{"compound": "hafnium tantalum nickel germanide (HfTaNi2Ge4)", "space_group": "P4mm", "method": "r2SCAN+rVV10", "remark": "doubtful: it includes the strain energy of another functional's geometry", "heat of formation [eV/atom]": -0.41}
{"compound": "Mg-Sc-Ir-Rh compound MgScIrRh", "space_group": "F-43m", "method": "PET-OMAD-S (machine-learned potential)", "compression modulus [GPa]": 146}
{"compound": "Mg2Al2Se5", "space_group": "P-3m1", "method": "PBEsol+D3(BJ)", "heat of formation [eV/atom]": -0.99}
{"compound": "Sc-Ta-Ga compound ScTa2Ga4", "space_group": "I4/mmm", "method": "r2SCAN", "ρ(300 K) [uOhm cm]": 29.9}
{"compound": "calcium aluminum phosphide (CaAl2P2)", "space_group": "R-3m", "method": "HLE17", "electron band mass [mₑ]": 0.46}
{"compound": "CdCs2Cl3I", "space_group": "I4mm", "system": "with the lattice vectors of Cs2PbCl3I", "method": "r2SCAN", "mean NN distance [Å]": 2.972, "mean distance between the cadmium site and the 5 closest atoms [Å]": 2.770}
{"compound": "W-Mo-Rh compound W3Mo3Rh2", "space_group": "P-4m2", "method": "LDA", "heat of formation [eV/atom]": 0.09}
{"compound": "chalcopyrite ZnSnN2", "space_group": "I-42d", "system": "at 7.5 GPa", "method": "evGW0@r2SCAN", "calculated direct gap Eg,dir [eV]": 1.150}
{"compound": "W-Nb-Mo compound W4Nb3Mo", "space_group": "Cm", "system": "+1.5% (001) biaxial strain, out-of-plane dimension fixed", "method": "r2SCAN+D3(BJ)", "average DOS within approximately ±0.2 eV of the Fermi level [states/eV per atom]": 0.482, "E_strained − E_unstrained [meV/atom]": 13.17, "mean in-plane stress σ∥ (positive = tensile) [GPa]": 8.355}
{"compound": "PtPdMg2Sr2Si4", "space_group": "C222", "system": "+1.5% (100) biaxial strain", "method": "r2SCAN", "lattice constant a [Å]": 5.959, "cell length b [Å]": 10.97, "lattice parameter c [Å]": 6.104, "density [g cm⁻³]": 5.306, "mean NN distance [Å]": 2.658, "minimum first-shell distance around Mg [Å]": 2.616}
{"compound": "rubidium potassium iodide (Rb3K2I5)", "space_group": "Immm", "method": "LDA", "hole effective mass mh* harmonically averaged over directions [mₑ]": 0.882}
{"compound": "Fe4Pd6ZnAg", "space_group": "I4/mmm", "method": "LDA (VWN)", "calculated E_gap [eV]": 0.00}
{"compound": "PtIrSi", "space_group": "P4/nmm", "method": "MACE-MPA-0 (machine-learned potential)", "cell volume per atom [Å3/atom]": 14.9}
{"compound": "SbCl2Br", "space_group": "P1", "method": "GW (G0W0 from r2SCAN)", "calculated direct gap Eg,dir [eV]": 3.735}
{"compound": "calcium zinc germanide (CaZnGe)", "space_group": "P4/nmm", "method": "PBEsol", "compression modulus [GPa]": 57}
{"compound": "HfAg2In", "space_group": "Fm-3m", "method": "r2SCAN", "mean free path of electrons at 300 K [nm]": 7.551}